At the HSE06 on r²SCAN geometries level, ZnSe (F-43m) with Na on 3.12% of the Zn sites (6.9×10²⁰ cm⁻³) (periodic array of neutral dopants, at the undoped r2SCAN lattice, no spin-orbit coupling) (remark: this method missed its lab check) shows a computed band gap change of the undoped host at the same hole concentration in a jellium background of -0.003 eV, a blue shift of the absorption edge of the undoped host at the same hole concentration in jellium of 0.280 eV, an optical mass m_opt with the acceptors replaced by host atoms and jellium at the same hole count of 0.668 mₑ and an unscreened plasma energy of the undoped host at the same hole concentration with a jellium background of 1.19 eV.